Relaxed structures from a DFT study of the step MoO2Cl2 → MoO2Cl* + Cl* on bare monoclinic ZrO2(-111)

They can include metastable forms, forms that only their symmetry keeps from distorting, and reference structures, such as a clean host or a free molecule. Many lattices were held, and may come from another functional. Learned potentials proposed many of the starting structures, and made any amorphous part.

A slab (2 Cl, 1 Mo, 74 O and 36 Zr atoms), relaxed in r2SCAN+rVV10 with the first 36 atoms held:
113
Lattice="11.9703 0 0 -4.9808 11.1149 0 0 0 22" pbc="T T F"
O 8.003 3.232 4.75
O 2.352 6.937 4.75
O -3.298 10.642 4.75
O 10.682 0.442 5.196
O 5.031 4.147 5.196
O -0.619 7.852 5.196
O 4.436 0.532 5.287
O -1.214 4.237 5.287
O 5.106 7.942 5.287
Zr 9.528 2.347 5.649
Zr 3.877 6.052 5.649
Zr -1.773 9.757 5.649
O 8.232 0.659 5.677
O 2.582 4.364 5.677
O -3.069 8.069 5.677
O 1.8 2.027 5.892
Zr 3.832 2.599 5.905
O 8.12 5.732 5.892
Zr -1.819 6.304 5.905
O 2.47 9.437 5.892
Zr 4.501 10.009 5.905
Zr 6.307 0.128 6.181
Zr 0.589 0.353 6.178
Zr 0.657 3.833 6.181
Zr 6.909 4.058 6.178
Zr 6.976 7.538 6.181
Zr 1.258 7.763 6.178
O 5.876 2.143 6.698
O 0.226 5.848 6.698
O 6.546 9.553 6.698
O -0.562 2.257 6.899
O 5.758 5.962 6.899
O 0.108 9.667 6.899
O 8.593 3.098 7.248
O 2.943 6.803 7.248
O -2.708 10.508 7.248
O 3.772 2.961 7.892
O -1.88 6.677 7.893
O 4.455 10.378 7.874
O 6.689 0.215 8.259
O 1.049 3.928 8.266
O 7.37 7.62 8.267
O 0.238 0.302 8.491
O 6.568 4.017 8.487
O 0.911 7.72 8.491
Zr 5.535 2.077 8.795
Zr -0.114 5.784 8.818
Zr 6.227 9.466 8.808
O -1.402 4.177 8.93
O 4.919 7.87 8.933
O 4.252 0.47 8.969
Zr -0.257 2.301 9.046
Zr 6.048 6.004 9.043
Zr 0.369 9.719 9.054
Zr 2.968 7.263 9.234
Zr 8.623 3.621 9.271
O 4.093 5.423 9.348
Zr -2.706 11.013 9.267
O 9.759 1.725 9.373
O -1.555 9.143 9.356
Zr 8.47 0.16 9.455
Zr 2.78 3.839 9.534
Zr -2.847 7.545 9.544
O 1.793 1.897 9.816
O 8.096 5.601 9.844
O 2.464 9.289 9.784
O 7.297 1.983 10.04
O 1.651 5.7 10.073
O -3.989 9.389 10.058
O 4.577 2.951 10.416
O -1.106 6.639 10.422
O 5.167 10.282 10.384
O -0.212 2.889 11.039
O 6.071 6.535 11.07
O 0.479 10.235 11.127
O 8.916 3.626 11.392
O 3.25 7.367 11.399
O -2.331 11.082 11.398
O 8.121 0.041 11.569
O 2.455 3.781 11.634
O -3.222 7.466 11.667
Zr 2.266 9.22 11.886
O 0.161 0.217 12.006
Zr 7.689 2.038 12.128
Zr 7.761 5.532 12.125
Zr 1.427 1.852 12.15
Zr 2.083 5.775 12.239
Zr -3.6 9.517 12.223
Zr 4.554 3.32 12.385
O 6.577 3.828 12.427
Zr -1.187 6.984 12.445
O 0.888 7.681 12.389
Zr 5.211 10.751 12.351
Zr -1.18 3.578 12.635
O 0.138 5.253 12.618
Zr -0.664 10.988 12.639
O 5.824 1.403 12.733
Zr 5.172 7.263 12.693
O -1.551 9.029 12.737
O 6.443 9.005 12.708
O 4.05 5.316 12.914
O 9.565 1.639 12.989
O 3.372 1.799 13.023
O -2.364 5.399 13.104
O 3.965 9.185 13.066
O 0.305 2.631 13.555
O 6.678 6.371 13.568
O 1.07 9.744 13.791
O 2.274 6.874 14.283
Cl -3.037 10.757 14.43
O -0.513 7.325 14.628
Mo 1.031 8.084 14.581
Cl 1.426 8.69 16.718

A slab (2 Cl, 1 Mo, 74 O and 36 Zr atoms), relaxed in rev-vdW-DF2 with the first 36 atoms held:
113
Lattice="11.9703 0 0 -4.9808 11.1149 0 0 0 22" pbc="T T F"
O 8.003 3.232 4.75
O 2.352 6.937 4.75
O -3.298 10.642 4.75
O 10.682 0.442 5.196
O 5.031 4.147 5.196
O -0.619 7.852 5.196
O 4.436 0.532 5.287
O -1.214 4.237 5.287
O 5.106 7.942 5.287
Zr 9.528 2.347 5.649
Zr 3.877 6.052 5.649
Zr -1.773 9.757 5.649
O 8.232 0.659 5.677
O 2.582 4.364 5.677
O -3.069 8.069 5.677
O 1.8 2.027 5.892
Zr 3.832 2.599 5.905
O 8.12 5.732 5.892
Zr -1.819 6.304 5.905
O 2.47 9.437 5.892
Zr 4.501 10.009 5.905
Zr 6.307 0.128 6.181
Zr 0.589 0.353 6.178
Zr 0.657 3.833 6.181
Zr 6.909 4.058 6.178
Zr 6.976 7.538 6.181
Zr 1.258 7.763 6.178
O 5.876 2.143 6.698
O 0.226 5.848 6.698
O 6.546 9.553 6.698
O -0.562 2.257 6.899
O 5.758 5.962 6.899
O 0.108 9.667 6.899
O 8.593 3.098 7.248
O 2.943 6.803 7.248
O -2.708 10.508 7.248
O 3.768 2.96 7.901
O -1.884 6.675 7.903
O 4.45 10.375 7.883
O 6.692 0.216 8.266
O 1.051 3.93 8.273
O 7.373 7.622 8.274
O 0.235 0.299 8.503
O 6.565 4.013 8.497
O 0.909 7.717 8.502
Zr 5.533 2.075 8.801
Zr -0.116 5.783 8.826
Zr 6.226 9.464 8.815
O -1.406 4.174 8.942
O 4.915 7.868 8.945
O 4.247 0.468 8.979
Zr -0.256 2.305 9.058
Zr 6.051 6.007 9.053
Zr 0.372 9.721 9.067
Zr 2.961 7.256 9.248
Zr 8.616 3.612 9.284
Zr -2.712 11.006 9.28
O 9.757 1.721 9.383
O 4.093 5.418 9.358
O -1.556 9.139 9.367
Zr 8.469 0.153 9.475
Zr 2.779 3.835 9.554
Zr -2.848 7.541 9.565
O 1.79 1.895 9.831
O 2.461 9.285 9.801
O 8.093 5.597 9.859
O 7.291 1.975 10.062
O 1.645 5.693 10.095
O -3.995 9.384 10.08
O 4.577 2.944 10.437
O -1.106 6.632 10.444
O 5.166 10.274 10.406
O -0.22 2.88 11.064
O 6.065 6.531 11.092
O 0.47 10.229 11.149
O 8.916 3.621 11.411
O 3.25 7.361 11.418
O -2.332 11.082 11.419
O 8.116 0.032 11.596
O 2.451 3.772 11.661
O -3.227 7.458 11.693
Zr 2.256 9.21 11.912
O 0.155 0.209 12.037
Zr 7.756 5.524 12.15
Zr 1.422 1.845 12.176
Zr 7.686 2.032 12.155
Zr 2.081 5.77 12.271
Zr -3.603 9.513 12.254
Zr 4.548 3.308 12.414
O 0.883 7.673 12.419
Zr 5.202 10.739 12.381
O 6.572 3.821 12.455
Zr -1.192 6.972 12.474
Zr -1.187 3.566 12.671
O 0.134 5.243 12.65
Zr 5.166 7.254 12.724
O 6.438 8.996 12.746
Zr -0.671 10.979 12.679
O 5.82 1.396 12.77
O -1.555 9.021 12.766
O 9.558 1.63 13.029
O 4.046 5.307 12.951
O 3.363 1.79 13.069
O -2.372 5.386 13.143
O 3.954 9.172 13.106
O 0.302 2.619 13.595
O 6.676 6.359 13.605
O 1.061 9.743 13.828
O 2.266 6.852 14.324
Cl -3.035 10.737 14.466
Mo 1.027 8.079 14.631
O -0.531 7.325 14.673
Cl 1.433 8.685 16.771

A slab (2 Cl, 1 Mo, 74 O and 36 Zr atoms), relaxed in PBEsol with the first 36 atoms held:
113
Lattice="11.9703 0 0 -4.9808 11.1149 0 0 0 22" pbc="T T F"
O 8.003 3.232 4.75
O 2.352 6.937 4.75
O -3.298 10.642 4.75
O 10.682 0.442 5.196
O 5.031 4.147 5.196
O -0.619 7.852 5.196
O 4.436 0.532 5.287
O -1.214 4.237 5.287
O 5.106 7.942 5.287
Zr 9.528 2.347 5.649
Zr 3.877 6.052 5.649
Zr -1.773 9.757 5.649
O 8.232 0.659 5.677
O 2.582 4.364 5.677
O -3.069 8.069 5.677
O 1.8 2.027 5.892
Zr 3.832 2.599 5.905
O 8.12 5.732 5.892
Zr -1.819 6.304 5.905
O 2.47 9.437 5.892
Zr 4.501 10.009 5.905
Zr 6.307 0.128 6.181
Zr 0.589 0.353 6.178
Zr 0.657 3.833 6.181
Zr 6.909 4.058 6.178
Zr 6.976 7.538 6.181
Zr 1.258 7.763 6.178
O 5.876 2.143 6.698
O 0.226 5.848 6.698
O 6.546 9.553 6.698
O -0.562 2.257 6.899
O 5.758 5.962 6.899
O 0.108 9.667 6.899
O 8.593 3.098 7.248
O 2.943 6.803 7.248
O -2.708 10.508 7.248
O 3.768 2.95 7.886
O -1.884 6.665 7.887
O 4.451 10.365 7.869
O 6.685 0.213 8.253
O 1.043 3.926 8.258
O 7.366 7.619 8.259
O 0.238 0.299 8.48
O 6.568 4.012 8.476
O 0.912 7.717 8.482
Zr 5.53 2.069 8.78
Zr -0.117 5.778 8.804
Zr 6.224 9.459 8.793
O -1.404 4.172 8.935
O 4.917 7.867 8.937
O 4.251 0.466 8.97
Zr -0.258 2.301 9.033
Zr 6.049 6.002 9.027
Zr 0.37 9.719 9.048
Zr 2.961 7.256 9.228
Zr 8.615 3.613 9.263
O 4.09 5.42 9.329
O -1.559 9.141 9.335
Zr -2.713 11.009 9.257
Zr 8.47 0.159 9.448
O 9.754 1.722 9.351
Zr 2.777 3.841 9.528
Zr -2.846 7.548 9.536
O 1.786 1.895 9.805
O 8.091 5.596 9.829
O 2.459 9.283 9.774
O 7.296 1.974 10.026
O -3.99 9.386 10.044
O 1.65 5.692 10.057
O 4.573 2.959 10.393
O -1.108 6.645 10.399
O 5.17 10.293 10.363
O -0.221 2.864 11.027
O 6.067 6.523 11.048
O 0.467 10.213 11.119
O 8.903 3.615 11.378
O 3.237 7.356 11.386
O -2.34 11.074 11.378
O 8.111 0.026 11.551
O 2.447 3.772 11.618
O -3.23 7.455 11.645
Zr 2.258 9.206 11.871
O 0.159 0.199 12.014
Zr 1.417 1.838 12.13
Zr 7.682 2.026 12.105
Zr 7.752 5.515 12.095
Zr 2.079 5.766 12.224
Zr -3.603 9.51 12.202
Zr 5.2 10.735 12.325
Zr 4.55 3.308 12.356
O 6.571 3.813 12.411
Zr -1.201 6.967 12.417
O 0.879 7.664 12.372
Zr -1.185 3.565 12.611
O 0.126 5.238 12.582
Zr -0.683 10.977 12.622
O 5.811 1.394 12.705
Zr 5.17 7.249 12.659
O -1.565 9.016 12.71
O 6.44 8.99 12.688
O 4.047 5.306 12.884
O 9.557 1.62 12.956
O 3.366 1.791 12.988
O 3.967 9.17 13.032
O -2.372 5.386 13.068
O 0.292 2.62 13.533
O 6.668 6.352 13.535
O 1.062 9.72 13.766
O 2.247 6.825 14.254
Cl -2.989 10.769 14.38
Mo 1.011 8.052 14.54
O -0.543 7.304 14.588
Cl 1.402 8.637 16.678
